First-principles data

Compound; Symmetry; Case; Functional; Surface energy [J/m2]
NbIr2; I4_1/amd; (116) surface plane; r2SCAN; 2.52